Computed values

HISS gives H interstitial near the interface between HfO2 and Ga-terminated GaAs(001) (2.5 Å into the GaAs from interface 2, the lower cation-terminated (001) face of GaAs against HfO2, bonded to 1 As at charge +1, bonded to 1 Ga at charge -1) (remark: one site in one model; a metastable level in HSE06; the same calculation in HSE06 missed its lab check) a trap energy ET − EV for the +1/0 transition, with respect to the GaAs valence band of 1.40 eV and a trap energy ET − EV for the 0/-1 transition, with respect to the GaAs valence band of 0.49 eV.
LAK on r2SCAN geometries gives an O atom (bonded to 2 In and 1 Zn at 1.87 to 2.10 Å) in amorphous InGaZnO4 (cooled at 3 K/ps) (defect-free, quenched sample 6) (remark: such values missed their lab check; a learned potential made the glass) a ¹⁷O quadrupolar coupling constant C_Q of 3.22 MHz.
harmonic transition-state theory on RPBE//rev-vdW-DF2 gives the reaction Ti(N(CH3)2)3(Cp)* → Ti(CH3NCH2)(N(CH3)2)2(Cp)* + H* on N/Ti-terminated TiN(100) (remark: the barrier may be too low, as DFT didn't follow the whole path; the reactant is unbound in this method, so this means little) a log10 of the forward rate coefficient in s⁻¹ at 200 °C of 2.7, a log10 of the forward rate coefficient in s⁻¹ at 300 °C of 4.3 and a log10 of the forward rate coefficient in s⁻¹ at 400 °C of 5.5.
HISS gives a defect pair of substitutional beryllium on the gallium site and a missing nitrogen atom (Be(Ga)–v(N)) in α-gallium nitride (N↑ − N↓ equivalent to 1 μB at q = +1 and 0 μB at q = 0) (remark: one charge is never the lowest (negative U); such values missed their lab check) an Eem^vert (e⁻ capture, initial q = +1) of 1.61 eV, a vertical optical transition energy for electron ionization at q = 0 of 3.71 eV, an Eem^vert (h⁺ capture, initial q = 0) of 0.35 eV and a vertical valence-band-to-defect transition energy, initial charge +1 of 2.44 eV.
rev-vdW-DF2//r2SCAN+rVV10 predicts that the reaction Sn(NH2)3* + F* → Sn vacancy + SnF(NH2)3(g) at a top Sn atom (originally bonded to 6 F) on SnF4(001) surface (surface area of 1.65 nm² per cell) (remark: not checked against measurements) has a desorption energy of the volatile etch product of 4.84 eV.
PBEsol ΔSCF on r2SCAN+rVV10 geometries gives an Al atom (in C2H6Al; bonded to 2 C, and to 2 O of the surface) of the adsorbed product of the step O-H* + AlMe3 → O-AlMe2* + CH4 on hydroxylated hexagonal La2O3(0001), with 10.0 OH per nm² (coverage 0.83 per nm²) (remark: its lab check passed, but had no case like this; one of several forms of this termination; the surface is metastable, as it has a lower form; its calibration, in a metal, may not carry over; the product may have lower forms; a little less sure, as it converged slowly) an Al 2p3/2 binding energy (referenced to the vacuum level of the adsorbate-free surface, calibrated to one measured line) of 76.14 eV.
TASK on r2SCAN geometries gives F-43m 3C-SiC with 1.56% O occupancy of the Si site (7.6×10²⁰ cm⁻³) (host at its undoped r2SCAN lattice constants, regularly spaced neutral dopants with local mm2 symmetry, without spin-orbit effects) (remark: not checked against measurements) an impurity scattering potential for electrons (rms matrix element times cell volume) at q = 1.44 Å⁻¹ and 0.00 eV from the conduction band edge of 28 eV Å³.
HSE06 on r2SCAN geometries gives AlN (space group P63mc) doped with 1.3×10²¹ cm⁻³ Te (2.78% of the N sublattice) (periodic neutral dopants, r2SCAN lattice of the undoped material, dopant site symmetry m, SOC not included) (remark: not checked against measurements; the valence band edge is ill-defined) a theoretical centroid of the second-lowest majority-spin impurity band in the band gap, measured from the valence band maximum of 0.80 eV, a theoretical bottom of the second-lowest majority-spin impurity band in the gap above the valence band edge of 0.59 eV, a theoretical top of the second-lowest majority-spin impurity band in the band gap, measured from the valence-band maximum of 1.10 eV, a filled fraction of the second-lowest in-gap impurity band (majority spin) of 100 %, a share on Te of the second-lowest majority-spin impurity band in the gap of 42 % and a fraction of the second-lowest majority-spin in-gap impurity band localized on the neighbors of Te of 7 %.
r²SCAN gives Au segregant at the Σ3 (111)[1-10] STGB in bcc Mo (segregation site: most open Mo, boundary area per solute atom = 0.69 nm²) (remark: this method missed its lab check) a segregation energy relative to a substitutional site in bulk Mo (negative = favorable segregation) of -1.55 eV.
r2SCAN+rVV10//rev-vdW-DF2 predicts that AlHCl adsorbed on Al/Cu-terminated η2-CuAl(001) (axes b < c < a) (remark: the same calculation in rev-vdW-DF2 missed its lab check) has a ΔEf vs. Al(s) and HCl(g) of -1.91 eV.
r²SCAN gives a near-interface oxygen interstitial in SiO2/4H-SiC(1-100) (5.5 Å into 4H-SiC from interface 2, configuration with 1 C + 1 Si neighbours in the 0 state and 4 Si neighbours in the -2 state) (remark: one site in one model; a metastable level in HSE06; its depth differs with its charge; the same calculation in HSE06 missed its lab check) an E(-1/-2) − EV in terms of the 4H-SiC valence band edge of 1.16 eV.
LAK on r2SCAN geometries gives Ge-substituted AlAs (F-43m, 3.12% Ge occupancy on the Al site, 6.8×10²⁰ cm⁻³) (non-SOC calculation, ordered array of neutral impurities, host at its undoped r2SCAN lattice constants) (remark: not checked against measurements) a ΔE_VBM (doped minus undoped, host cores aligned) of -0.015 eV, a fraction of spectral weight preserved at the valence band edge of 100 %, a Ge character of the VBM of 0.8 %, an exchange splitting of the valence band maximum (minority minus majority spin) of 0.014 eV, a doping-induced conduction band edge shift (aligned at the host cores) of -0.026 eV and an unfolded weight at the conduction band edge Ec of 99 %.